When a Bi-for-Se substitution (site 2 of 7) in ordered WS0.25Se1.75 (space group #156) (substituted fraction x = 1/21) is calculated with PBE+D3(BJ), the lattice constant a is 3.262 angstrom, the cell parameter along the c axis is 25.77 angstrom, the average distance from the dopant site to its 3 nearest neighbors is 2.894 angstrom and the change in cell volume per atom is 1.257 %.

We ran GGA-PBEsol on an Ir-for-Pt substitution in ZrPtGe (space group #216) (substituted fraction x = 1/8) and found that its lattice constant a is 6.134 angstrom, its average distance from the dopant site to its 8 nearest neighbors is 2.632 angstrom and its change in cell volume per atom is 0.048 %.